{"formula": "2H-stacked MoS₂ (P63/mmc) in which tellurium substitutes for 2.08% of the sulfur atoms (impurity density 7.7×10²⁰ cm⁻³)", "case": "bulk layered crystal, periodic array of neutral dopants, at the undoped r2SCAN+rVV10 lattice, no spin-orbit coupling", "xc": "HSE06 on r²SCAN+rVV10 geometries", "remark": "not checked against measurements", "rms electron–impurity matrix element times supercell volume at momentum transfer 1.32 Å⁻¹, 0.00 eV from the band edge [eV Å³]": 59}
{"formula": "InSb (F-43m) with Te replacing 3.12% of the Sb atoms (4.5×10²⁰ cm⁻³)", "case": "periodic array of neutral dopants, at the undoped r2SCAN+rVV10 lattice, no spin-orbit coupling", "xc": "LAK on r²SCAN geometries", "remark": "not checked against measurements", "rms electron–impurity matrix element times supercell volume at momentum transfer 0.83 Å⁻¹, 0.74 eV from the band edge [eV Å³]": 63}
{"formula": "In₂O₃:Se (Ia-3, [Se] = 4.8×10²⁰ cm⁻³, 1.04% of O sites)", "case": "periodic array of neutral dopants, at the undoped r2SCAN lattice, no spin-orbit coupling", "xc": "LAK on r²SCAN geometries", "remark": "not checked against measurements", "rms electron–impurity matrix element times supercell volume at momentum transfer 0.54 Å⁻¹, 0.99 eV from the band edge [eV Å³]": 13}
{"formula": "InN (P63mc) with C on 6.25% of the In sites (2.0×10²¹ cm⁻³)", "case": "periodic array of neutral dopants, at the undoped r2SCAN lattice, site symmetry m, no spin-orbit coupling", "xc": "TASK on r²SCAN geometries", "remark": "not checked against measurements; the host is distorted throughout the cell", "rms electron–impurity matrix element times supercell volume at momentum transfer 0.55 Å⁻¹, 1.44 eV from the band edge [eV Å³]": 61}
{"formula": "tin-doped diamond (Fd-3m, 3.12% of C sites substituted, 5.5×10²¹ cm⁻³)", "case": "periodic array of neutral dopants, at the undoped r2SCAN lattice, no spin-orbit coupling", "xc": "HSE06 on r²SCAN geometries", "remark": "not checked against measurements", "rms electron–impurity matrix element times supercell volume at momentum transfer 1.25 Å⁻¹, 0.34 eV from the band edge [eV Å³]": 35}
{"formula": "In₂O₃:H (Ia-3, [H] = 4.8×10²⁰ cm⁻³, 1.04% of O sites)", "case": "periodic array of neutral dopants, at the undoped r2SCAN lattice, no spin-orbit coupling", "xc": "r2SCAN", "remark": "not checked against measurements", "rms electron–impurity matrix element times supercell volume at momentum transfer 0.54 Å⁻¹, 0.99 eV from the band edge [eV Å³]": 160}
{"formula": "wurtzite CdS (P63mc) with Al on 1.39% of the Cd sites (2.8×10²⁰ cm⁻³)", "case": "periodic array of neutral dopants, at the undoped r2SCAN+rVV10 lattice, no spin-orbit coupling", "xc": "TASK on r²SCAN geometries", "remark": "not checked against measurements", "rms electron–impurity matrix element times supercell volume at momentum transfer 0.31 Å⁻¹, 0.46 eV from the band edge [eV Å³]": 130}
{"formula": "La-doped InGaZnO₄ (R3m, 11.1% of In sites substituted, 1.4×10²¹ cm⁻³)", "case": "crystal with Ga and Zn in separate layers, periodic array of neutral dopants, at the undoped r2SCAN lattice, no spin-orbit coupling", "xc": "TASK on r²SCAN geometries", "remark": "not checked against measurements", "rms electron–impurity matrix element times supercell volume at momentum transfer 0.73 Å⁻¹, 1.51 eV from the band edge [eV Å³]": 27}
{"formula": "GaN (P63mc) with Sb on 2.78% of the N sites (1.2×10²¹ cm⁻³)", "case": "periodic array of neutral dopants, at the undoped r2SCAN lattice, no spin-orbit coupling", "xc": "LAK on r²SCAN geometries", "remark": "not checked against measurements", "rms electron–impurity matrix element times supercell volume at momentum transfer 0.61 Å⁻¹, 1.21 eV from the band edge [eV Å³]": 62}
{"formula": "Zn₂SnO₄ (P₄₁₂₂) doped with 1.5×10^21 cm^-3 Hf on Sn sites (12.5% substitution)", "case": "periodic array of neutral dopants, at the undoped r2SCAN lattice, no spin-orbit coupling", "xc": "TASK on r²SCAN geometries", "remark": "not checked against measurements", "rms electron–impurity matrix element times supercell volume at momentum transfer 0.81 Å⁻¹, 1.69 eV from the band edge [eV Å³]": 52}
{"formula": "GaAs (F-43m) with Tl replacing 3.12% of the Ga atoms (6.9×10²⁰ cm⁻³)", "case": "periodic array of neutral dopants, at the undoped r2SCAN lattice, no spin-orbit coupling", "xc": "LAK on r²SCAN geometries", "remark": "not checked against measurements", "rms electron–impurity matrix element times supercell volume at momentum transfer 0.96 Å⁻¹, 0.42 eV from the band edge [eV Å³]": 7}
{"formula": "2H-WSe2 (P63/mmc) with Cl on 1% of the Se sites (3.2×10²⁰ cm⁻³)", "case": "bulk layered crystal, periodic array of neutral dopants, at the undoped r2SCAN+rVV10 lattice, no spin-orbit coupling", "xc": "LAK on r²SCAN+rVV10 geometries", "remark": "not checked against measurements", "rms electron–impurity matrix element times supercell volume at momentum transfer 0.76 Å⁻¹, 0.01 eV from the band edge [eV Å³]": 37}
{"formula": "InAs (F-43m) with Ga on 3.12% of the In sites (5.6×10²⁰ cm⁻³)", "case": "periodic array of neutral dopants, at the undoped r2SCAN+rVV10 lattice, no spin-orbit coupling", "xc": "LAK on r²SCAN geometries", "remark": "not checked against measurements", "rms electron–impurity matrix element times supercell volume at momentum transfer 0.90 Å⁻¹, 1.27 eV from the band edge [eV Å³]": 73}
{"formula": "Y-doped InGaZnO₄ (R3m, 11.1% of Zn sites substituted, 1.4×10²¹ cm⁻³)", "case": "crystal with Ga and Zn in separate layers, periodic array of neutral dopants, at the undoped r2SCAN lattice, no spin-orbit coupling", "xc": "r2SCAN", "remark": "not checked against measurements", "rms electron–impurity matrix element times supercell volume at momentum transfer 0.73 Å⁻¹, 1.51 eV from the band edge [eV Å³]": 9}
{"formula": "F-43m phase of AlAs with S-for-As substitution at 6.25% of the As positions (doping level 1.4×10²¹ cm⁻³)", "case": "periodic array of neutral dopants, at the undoped r2SCAN lattice, no spin-orbit coupling", "xc": "LAK on r²SCAN geometries", "remark": "not checked against measurements", "rms electron–impurity matrix element times supercell volume at momentum transfer 1.11 Å⁻¹, 0.00 eV from the band edge [eV Å³]": 37}
{"formula": "cubic SrTiO3 (Pm-3m) with H on 2.08% of the O sites (1.0×10²¹ cm⁻³)", "case": "periodic array of neutral dopants, at the undoped r2SCAN lattice, no spin-orbit coupling", "xc": "r2SCAN", "remark": "not checked against measurements", "rms electron–impurity matrix element times supercell volume at momentum transfer 0.80 Å⁻¹, 0.09 eV from the band edge [eV Å³]": 2}
{"formula": "2H-MoSe2 (P63/mmc) with W on 4.17% of the Mo sites (6.7×10²⁰ cm⁻³)", "case": "bulk layered crystal, periodic array of neutral dopants, at the undoped r2SCAN+rVV10 lattice, no spin-orbit coupling", "xc": "r²SCAN on r²SCAN+rVV10 geometries", "remark": "not checked against measurements", "rms electron–impurity matrix element times supercell volume at momentum transfer 0.63 Å⁻¹, 0.01 eV from the band edge [eV Å³]": 6}
{"formula": "CdTe (F-43m) with Al replacing 1.56% of the Cd atoms (2.3×10²⁰ cm⁻³)", "case": "periodic array of neutral dopants, at the undoped r2SCAN+rVV10 lattice, no spin-orbit coupling", "xc": "LAK on r²SCAN geometries", "remark": "not checked against measurements", "rms electron–impurity matrix element times supercell volume at momentum transfer 0.42 Å⁻¹, 0.82 eV from the band edge [eV Å³]": 180}
{"formula": "2H-phase WSe₂ (P63/mmc) with 6.25% substitution of S for Se (dopant density 2.0×10²¹ cm⁻³)", "case": "bulk layered crystal, periodic array of neutral dopants, at the undoped r2SCAN+rVV10 lattice, no spin-orbit coupling", "xc": "r²SCAN on r²SCAN+rVV10 geometries", "remark": "not checked against measurements", "rms electron–impurity matrix element times supercell volume at momentum transfer 1.10 Å⁻¹, 0.03 eV from the band edge [eV Å³]": 3}
{"formula": "Zn₂SnO₄ (P₄₁₂₂) with 3.12% of the Zn atoms replaced by Si (7.7×10²⁰ cm⁻³)", "case": "periodic array of neutral dopants, site beside 4 O, at the undoped r2SCAN lattice, site symmetry 2, no spin-orbit coupling", "xc": "TASK on r²SCAN geometries", "remark": "not checked against measurements; another form is close in energy, and other methods may prefer it", "rms electron–impurity matrix element times supercell volume at momentum transfer 0.63 Å⁻¹, 1.11 eV from the band edge [eV Å³]": 100}
{"formula": "tetragonal SnO₂ (P42/mnm) with 2.08% of the O atoms replaced by I (1.1×10²¹ cm⁻³)", "case": "periodic array of neutral dopants, at the undoped r2SCAN lattice, site symmetry m, no spin-orbit coupling", "xc": "LAK on r²SCAN geometries", "remark": "not checked against measurements; another form is close in energy, and other methods may prefer it", "rms electron–impurity matrix element times supercell volume at momentum transfer 0.65 Å⁻¹, 1.50 eV from the band edge [eV Å³]": 110}
{"formula": "β-Ga₂O₃ (C2/m) with substitutional I_O at a concentration of 3.2×10²¹ cm⁻³ (5.56% of O sites)", "case": "periodic array of neutral dopants, site beside 3 Ga (1 of them tetrahedral), at the undoped r2SCAN lattice, no spin-orbit coupling", "xc": "HSE06 on r²SCAN geometries", "remark": "not checked against measurements", "rms electron–impurity matrix element times supercell volume at momentum transfer 0.87 Å⁻¹, 1.74 eV from the band edge [eV Å³]": 86}
{"formula": "InGaZnO4 (R3m) with V on 11.1% of the In sites (1.4×10²¹ cm⁻³)", "case": "crystal with Ga and Zn in separate layers, periodic array of neutral dopants, at the undoped r2SCAN lattice, site symmetry m, no spin-orbit coupling", "xc": "HSE06 on r²SCAN geometries", "remark": "not checked against measurements; another form is close in energy, and other methods may prefer it; the relaxation didn't fully converge", "rms electron–impurity matrix element times supercell volume at momentum transfer 0.73 Å⁻¹, 1.51 eV from the band edge [eV Å³]": 57}
{"formula": "α-Ga2O3 (R-3c) with Hf on 3.12% of the Ga sites (1.3×10²¹ cm⁻³)", "case": "periodic array of neutral dopants, at the undoped r2SCAN lattice, no spin-orbit coupling", "xc": "r2SCAN", "remark": "not checked against measurements", "rms electron–impurity matrix element times supercell volume at momentum transfer 0.70 Å⁻¹, 1.31 eV from the band edge [eV Å³]": 33}
{"formula": "2H-MoTe2 (P63/mmc) with Br on 2.08% of the Te sites (5.4×10²⁰ cm⁻³)", "case": "bulk layered crystal, periodic array of neutral dopants, at the undoped r2SCAN+rVV10 lattice, site symmetry m, no spin-orbit coupling", "xc": "LAK on r²SCAN+rVV10 geometries", "remark": "not checked against measurements; another form is close in energy, and other methods may prefer it", "rms electron–impurity matrix element times supercell volume at momentum transfer 0.59 Å⁻¹, 0.02 eV from the band edge [eV Å³]": 39}
{"formula": "2H-stacked WSe₂ (P63/mmc) in which oxygen substitutes for 1% of the selenium atoms (impurity density 3.2×10²⁰ cm⁻³)", "case": "bulk layered crystal, periodic array of neutral dopants, at the undoped r2SCAN+rVV10 lattice, no spin-orbit coupling", "xc": "TASK on r²SCAN+rVV10 geometries", "remark": "not checked against measurements", "rms electron–impurity matrix element times supercell volume at momentum transfer 0.76 Å⁻¹, 0.01 eV from the band edge [eV Å³]": 9}
{"formula": "GaN (hexagonal, P63mc) with 2.78% Hf occupancy on the Ga site (1.2×10²¹ cm⁻³)", "case": "periodic array of neutral dopants, at the undoped r2SCAN lattice, no spin-orbit coupling", "xc": "TASK on r²SCAN geometries", "remark": "not checked against measurements", "rms electron–impurity matrix element times supercell volume at momentum transfer 0.61 Å⁻¹, 1.21 eV from the band edge [eV Å³]": 17}
{"formula": "β-Ga2O3 (C2/m) with P on 1.67% of the Ga sites (6.3×10²⁰ cm⁻³)", "case": "periodic array of neutral dopants, site beside 4 O, at the undoped r2SCAN lattice, site symmetry m, no spin-orbit coupling", "xc": "LAK on r²SCAN geometries", "remark": "not checked against measurements", "rms electron–impurity matrix element times supercell volume at momentum transfer 0.56 Å⁻¹, 0.92 eV from the band edge [eV Å³]": 9}
{"formula": "anatase TiO₂ (I41/amd) with Si/(Si+Ti) = 1.56% (4.6×10²⁰ cm⁻³)", "case": "periodic array of neutral dopants, at the undoped r2SCAN lattice, no spin-orbit coupling", "xc": "TASK on r²SCAN geometries", "remark": "not checked against measurements", "rms electron–impurity matrix element times supercell volume at momentum transfer 0.66 Å⁻¹, 0.12 eV from the band edge [eV Å³]": 40}
{"formula": "GaN (hexagonal, P63mc) with 2.78% Sc occupancy on the Ga site (1.2×10²¹ cm⁻³)", "case": "periodic array of neutral dopants, at the undoped r2SCAN lattice, no spin-orbit coupling", "xc": "HSE06 on r²SCAN geometries", "remark": "not checked against measurements", "rms electron–impurity matrix element times supercell volume at momentum transfer 0.61 Å⁻¹, 1.21 eV from the band edge [eV Å³]": 18}
{"formula": "F-43m phase of AlP with Te-for-P substitution at 6.25% of the P positions (doping level 1.5×10²¹ cm⁻³)", "case": "periodic array of neutral dopants, at the undoped r2SCAN lattice, no spin-orbit coupling", "xc": "TASK on r²SCAN geometries", "remark": "not checked against measurements", "rms electron–impurity matrix element times supercell volume at momentum transfer 1.15 Å⁻¹, 0.00 eV from the band edge [eV Å³]": 110}
{"formula": "anatase TiO₂ (I41/amd) with Ge/(Ge+Ti) = 3.12% (9.1×10²⁰ cm⁻³)", "case": "periodic array of neutral dopants, at the undoped r2SCAN lattice, no spin-orbit coupling", "xc": "r2SCAN", "remark": "not checked against measurements", "rms electron–impurity matrix element times supercell volume at momentum transfer 0.66 Å⁻¹, 0.12 eV from the band edge [eV Å³]": 46}